Calculated properties

| compound | symmetry | system | method | result |
|---|---|---|---|---|
| Mg₅Au₃(100) | I4/mcm | 10.6 Å film | r2SCAN | theoretical band gap 0.00 eV |
| Ba₆Sr₈Ni(0001) | R3̄ | 13.9 Å film | PBEsol | E_vac − EF 2.52 eV |
| CaCdPH | P63mc | neutral Cd vacancy, 32-atom cell, from the pure elements | r²SCAN+D3(BJ)-ATM | E_form 3.28 eV |
| MgYAl₄ | Immm | - | PET-OMAD-S (machine-learned potential) | volume per atom 19.4 Å3/atom |